DFT results

r²SCAN run on Al at the Σ5 (310)[001] symmetric tilt grain boundary in bcc W, on W sites, solute coverage 6.3 atoms/nm² (remark: the solute changed the boundary's structure) finished: minimum Al-W distance = 2.56 angstrom, smallest distance between two Al atoms = 3.17 angstrom, normal expansion relative to the clean grain boundary = -0.29 angstrom